First-principles data

## gas-phase reaction SiH2(NEt2)2 + H2O → SiH(NEt2)2(OH) + H2
transition-state theory on ωB97M-V//PBE0-D3(BJ) results
remark: not checked against measurements; the barrier from the reactants' complex may be much higher
log10 of the pseudo-first-order rate constant in s⁻¹ at 100 Pa of co-reactant and 200 °C: -11.6
log10 of the pseudo-first-order rate constant in s⁻¹ at 100 Pa of co-reactant and 300 °C: -9.3
log10 of the pseudo-first-order rate constant in s⁻¹ at 100 Pa of co-reactant and 400 °C: -7.7

## the gas-phase reaction SiHMe(OEt)2 + H2O → SiMe(OH)(OEt)2 + H2
transition-state theory on ωB97M(2)//PBE0-D3(BJ) results
remark: not checked against measurements; the barrier from the reactants' complex may be much higher
log10 of the pseudo-first-order rate constant in s⁻¹ at 100 Pa of co-reactant and 200 °C: -13.5
log10 of the pseudo-first-order rate constant in s⁻¹ at 100 Pa of co-reactant and 300 °C: -10.9
log10 of the pseudo-first-order rate constant in s⁻¹ at 100 Pa of co-reactant and 400 °C: -9.0

## gas-phase reaction B(NEtMe)3 + HF → BF(NEtMe)2 + HNEtMe
transition-state theory on PBE0-D3(BJ) results
remark: not checked against measurements; the barrier from the reactants' complex may be much higher
log10 of the pseudo-first-order rate constant in s⁻¹ at 100 Pa of co-reactant and 200 °C: -2.6
log10 of the pseudo-first-order rate constant in s⁻¹ at 100 Pa of co-reactant and 300 °C: -1.7
log10 of the pseudo-first-order rate constant in s⁻¹ at 100 Pa of co-reactant and 400 °C: -1.1

## gas-phase reaction Ga(Me-amd) + H2O → Ga(OH) + HMe-amd, Me-amd: N,N'-dimethylacetamidinato
transition-state theory on r²SCAN-D4//PBE0-D3(BJ) results
remark: not checked against measurements; the saddle lies below the separated products; the reactants first form a complex; the barrier from the reactants' complex may be much higher
log10 of the pseudo-first-order rate constant in s⁻¹ at 100 Pa of co-reactant and 200 °C: 4.6
log10 of the pseudo-first-order rate constant in s⁻¹ at 100 Pa of co-reactant and 300 °C: 4.1
log10 of the pseudo-first-order rate constant in s⁻¹ at 100 Pa of co-reactant and 400 °C: 3.8

## gas-phase reaction Si(nPr)(OMe)3 + H2O → Si(nPr)(OH)(OMe)2 + MeOH
transition-state theory on ωB97M(2)//PBE0-D3(BJ) results
remark: not checked against measurements; the barrier from the reactants' complex may be much higher
log10 of the pseudo-first-order rate constant in s⁻¹ at 100 Pa of co-reactant and 200 °C: -10.2
log10 of the pseudo-first-order rate constant in s⁻¹ at 100 Pa of co-reactant and 300 °C: -8.1
log10 of the pseudo-first-order rate constant in s⁻¹ at 100 Pa of co-reactant and 400 °C: -6.7

## gas-phase reaction PtMe2(cod) + NH3 → PtMe(NH2)(cod) + CH4, cod: 1,5-cyclooctadiene
transition-state theory on r²SCAN-D4//PBE0-D3(BJ) results
remark: not checked against measurements; the barrier from the reactants' complex may be much higher
log10 of the pseudo-first-order rate constant in s⁻¹ at 100 Pa of co-reactant and 200 °C: -13.8
log10 of the pseudo-first-order rate constant in s⁻¹ at 100 Pa of co-reactant and 300 °C: -11.0
log10 of the pseudo-first-order rate constant in s⁻¹ at 100 Pa of co-reactant and 400 °C: -9.0

## gas-phase reaction OsCp2 + NH3 → OsCp(NH2) + CpH
transition-state theory on ωB97M-V//PBE0-D3(BJ) results
remark: not checked against measurements; the saddle lies below the separated products; the barrier from the reactants' complex may be much higher
log10 of the pseudo-first-order rate constant in s⁻¹ at 100 Pa of co-reactant and 200 °C: -22.6
log10 of the pseudo-first-order rate constant in s⁻¹ at 100 Pa of co-reactant and 300 °C: -17.8
log10 of the pseudo-first-order rate constant in s⁻¹ at 100 Pa of co-reactant and 400 °C: -14.6

## gas-phase reaction SiMe2(OMe)2 + HF → SiMe2F(OMe) + MeOH
transition-state theory on PBE0-D3(BJ) results
remark: not checked against measurements; the barrier from the reactants' complex may be much higher
log10 of the pseudo-first-order rate constant in s⁻¹ at 100 Pa of co-reactant and 200 °C: -3.8
log10 of the pseudo-first-order rate constant in s⁻¹ at 100 Pa of co-reactant and 300 °C: -2.7
log10 of the pseudo-first-order rate constant in s⁻¹ at 100 Pa of co-reactant and 400 °C: -1.9